{"formula": "ordered Ba0.5Sr0.5F2", "sg": "Pmn21, #31", "case": "neutral vacant F site (next to 1 Ba and 2 Sr), 24-atom cell", "xc": "PBE+D3(BJ)", "remark": "doubtful", "total spin moment ms of the cell [μ_B]": 0.000, "highest spin moment of any atom [μ_B]": 0.000}
{"formula": "ScAl2N3", "sg": "P63mc", "case": "Hg substituting for Sc, 1 in 6", "xc": "DFT-r2SCAN", "total spin moment ms of the cell [μ_B]": 1, "highest spin moment of any atom [μ_B]": 0.202}
{"formula": "ordered In0.5Ga0.5Se", "case": "Zn dopant on an In site in a sheet, 1 in 8", "xc": "DFT-r2SCAN", "total spin moment ms of the cell [μ_B]": 1, "highest spin moment of any atom [μ_B]": 0.080}
{"formula": "Co3Al2GeO8", "sg": "Imm2", "case": "neutral O vacancy (next to 2 Al and 2 Co), 28-atom cell", "xc": "DFT-PBEsol", "total spin moment ms of the cell [μ_B]": 2.008, "highest spin moment of any atom [μ_B]": 2.163}
{"formula": "ZnAlGaSe4", "sg": "I-4", "case": "Ge substituting for Ga, 1 in 5", "xc": "DFT (LDA)", "total spin moment ms of the cell [μ_B]": 0.967, "highest spin moment of any atom [μ_B]": 0.167}
{"formula": "Sr2TiMnO6", "sg": "I4/m, #87", "case": "neutral Mn antisite on the Ti site, 40-atom cell", "xc": "DFT (LDA)", "total spin moment ms of the cell [μ_B]": 15, "highest spin moment of any atom [μ_B]": 2.276}
{"formula": "ordered W0.75Mo0.25O3", "sg": "P4mm, #99", "case": "neutral vacant W site (site 3 of 3), 32-atom cell", "xc": "DFT-r2SCAN", "total spin moment ms of the cell [μ_B]": 6, "highest spin moment of any atom [μ_B]": 1.314}
{"formula": "CuGaW2O8", "sg": "P2, #3", "case": "N dopant on an O site (site 4 of 4), 1 in 16", "xc": "DFT-r2SCAN", "total spin moment ms of the cell [μ_B]": 1, "highest spin moment of any atom [μ_B]": 0.466}
{"formula": "CoAuCuIn", "sg": "F-43m, #216", "case": "Al dopant on an Au site, 12.5% Al", "xc": "DFT (LDA)", "remark": "doubtful", "total spin moment ms of the cell [μ_B]": 0.007, "highest spin moment of any atom [μ_B]": 0.001, "DOS spin polarization near EF [%]": -11.63}
{"formula": "ZnGeN2", "sg": "R3m, #160", "case": "Ag dopant on a Zn site, 14.3% Ag", "xc": "PBE+D3", "total spin moment ms of the cell [μ_B]": 0.935, "highest spin moment of any atom [μ_B]": 0.159}
{"formula": "Li6ZnCl8", "sg": "Fm-3m, #225", "case": "neutral vacant Cl site (6-fold site), 30-atom cell", "xc": "DFT-PBEsol", "total spin moment ms of the cell [μ_B]": 1, "highest spin moment of any atom [μ_B]": 0.015}
{"formula": "GaSb", "case": "neutral Sb antisite on the Ga site, 32-atom cell", "xc": "DFT-r2SCAN", "remark": "doubtful: the moment doesn't fit the electron count, so bands are partly filled on this k-mesh", "total spin moment ms of the cell [μ_B]": 0.517, "highest spin moment of any atom [μ_B]": 0.045}
{"formula": "KNa2BN2", "sg": "I4/mmm, #139", "case": "Pb dopant on a Na site, 1 in 10", "xc": "DFT-r2SCAN", "total spin moment ms of the cell [μ_B]": 1, "highest spin moment of any atom [μ_B]": 0.233}
{"formula": "Cs3RbBr2I2", "sg": "R-3m, #166", "case": "neutral vacant Br site, 32-atom cell", "xc": "DFT-r2SCAN", "total spin moment ms of the cell [μ_B]": 1, "highest spin moment of any atom [μ_B]": 0.018}
{"formula": "Na3Cl2I", "sg": "P-3m1, #164", "case": "Te dopant on an I site, under +2.4% of biaxial strain in the (0001) plane (on the ordered crystal's own axes), 1 in 4", "xc": "DFT-PBE", "remark": "doubtful: the moment doesn't fit the electron count, so bands are partly filled on this k-mesh", "total spin moment ms of the cell [μ_B]": 0.777, "highest spin moment of any atom [μ_B]": 0.308}
{"formula": "Cs3AlO3", "sg": "P21/c, #14", "case": "P dopant on an O site (site 2 of 3), 1 in 12", "xc": "DFT-r2SCAN", "total spin moment ms of the cell [μ_B]": 1, "highest spin moment of any atom [μ_B]": 0.336}